Computed values

compound & symmetry & method & d ln μ/d ln V of the magnetic moment μ & K [GPa] \\
\hline
tetragonal Ca$_{2}$FePt$_{3}$Ge$_{4}$ & P$\bar{4}$m2, no. 115 & r2SCAN & 0.68 & 110 \\
tetragonal La$_{4}$Au & I4/mmm, no. 139 & r2SCAN & 0.96 & 36.8 \\